Simulation summary

| Formula | Symmetry | Case | Functional | Remark | Result |
|---|---|---|---|---|---|
| MgSn2ZnO4 | P4mm | - | rVV10 | - | calculated smallest direct gap 1.589 eV |
| Ba3SrTa2O9 | P-3m1 | -1.5% biaxial strain in the (0001) plane | LDA | - | mean electron effective mass 0.62 m_e |
| In2GaSbN4 | Cm | - | PET-OMat-S (machine-learned potential) | without LO-TO splitting | highest zone-center phonon frequency 585 cm-1 |
| Pb3Se2Te | P-3m1 | -0.75% biaxial strain in the (0001) plane | GFN1-xTB (tight binding) | without LO-TO splitting | highest zone-center phonon frequency 189 cm-1 |
| Ir4GeSi3 | Pm | on the lattice of Pt4GeSi3 | r²SCAN | - | density of states within about 0.2 eV of the Fermi level 0.550 states/eV per atom |
| RuTaO4 | P21/c | - | PBEsol | - | mean distance from the Ta site to its 6 nearest neighbours 2.017 Å |
| Na3Cl2Br | P-6m2 | -1.5% biaxial strain in the (0001) plane | PBEsol | - | strain normal to the (0001) plane 0.659 % |
| PbSi4C4Sn | P3m1 | - | PBE | - | volume 15 Å³/atom |
| Al2TeSe | - | 2D form | PBEsol | - | mean distance to the nearest neighbour 2.516 Å; height between the outermost atoms 5.267 Å; lattice constant a 3.897 Å; lattice constant b 20.14 Å; mean distance from the Al site to its 4 nearest neighbours 2.562 Å |
| CaAlMn2Bi4 | Pmm2 | - | PBEsol | - | net magnetic moment 0.0 μB/atom |
| GeSiP2 | P3m1 | - | r2SCAN+rVV10 | - | calculated band gap 1.3 eV |
| TiMoPt4 | F-43m | - | PBE | doubtful: it includes the strain energy of another functional's geometry | formation energy -0.1 eV/atom |